formula; space group; experimental value; theory; formation energy [eV/atom]
Co₂CaF₆; P3̄1m; -; r2SCAN+U; -2.97
La4N2Te2S; C2/m; -; r2SCAN+rVV10; -2.04
RhBa₂OF₆; Cc; -; DFT (r2SCAN); -3.13
Cd2Sn2SbAs3; C2; -; r2SCAN+rVV10; -0.14
V₅Ti₃O₁₆; Cm; -; r2SCAN+U; -2.65
CsLi2Cl3; Pbcn; -; r2SCAN+rVV10; -2.20
Sc₄As₃S; Cmmm; -; DFT (r2SCAN); -1.75
Ta₂O₅; Pmma; Ta2O5 (phase not stated): formation enthalpy = -2047 kJ/mol (298 K); DFT (r2SCAN); -3.05
La2O2(CO3); C2/c; -; DFT (r2SCAN); -3.05
TaS2; R-3m; TaS2 (hexagonal): formation enthalpy = -354 kJ/mol (298 K); r2SCAN+rVV10; -1.18
KPt2S3; R-3m; -; DFT (r2SCAN); -0.81
ZrSrTeO₆; P3̄1c; -; DFT (r2SCAN); -2.53
LaSi₃N₅; P2₁2₁2₁; -; DFT (r2SCAN); -1.48
Be₂CaN₂; I4/mcm; -; DFT (r2SCAN); -1.27
Ba2SmOsO6; Fm-3m; -; DFT (r2SCAN); -2.72
TiRu7O16; Immm; -; DFT (r2SCAN); -1.44
MgCsH₃; R3̄m; -; DFT (r2SCAN); -0.34
SnCoCuS₄; Imma; -; DFT (r2SCAN); -0.49
Sn₂SrF₆; C2/c; -; DFT (r2SCAN); -3.01
calcite CaCO₃; -; formation enthalpy = -1206.9 kJ/mol (limestone (calcite), 298.15 K); DFT (r2SCAN); -2.43
PtK₂Te₂; Immm; -; r2SCAN+rVV10; -0.93
ordered Mg₀.₂Cd₀.₈Te; I4̄m2; -; r2SCAN+rVV10; -0.62
ZnCd₂Se₂S; Cmc2₁; -; r2SCAN+rVV10; -0.79
Ti₆C₂N; P4₂/mnm; -; DFT (r2SCAN); -0.99